Within r2SCAN+rVV10, one CO molecule on free-standing monolayer h-BN with a triangular 16-atom hole (ten B and six N) whose 12 rim atoms are replaced by O (the relaxed defect's two sides differ, and one is called the upper, in its physisorption well on the upper side) is found to have a closest approach of the molecule's O atoms to the sheet's O atoms of 3.11 angstrom, a molecular O-C bond length of 1.135 angstrom, a maximum displacement magnitude u_max among sheet atoms of 0.05 angstrom and a net spin moment of 0.00 Bohr magnetons.